DFT results

CdPtH₆ (R3̄, No. 148) was studied in DFT (PBEsol), where its lattice constant a equals 4.543 Å, its lattice constant c equals 11.98 Å, its density equals 7.292 g/cm³, its mean distance to the nearest neighbour equals 1.693 Å, its shortest distance from Cd to its first shell of neighbours equals 2.043 Å and its longest distance from Cd to its first shell of neighbours equals 2.043 Å.